First-principles data

r2SCAN meta-GGA gives VNi2Al [Fm-3m] a V/N of 11.9 Å^3/atom.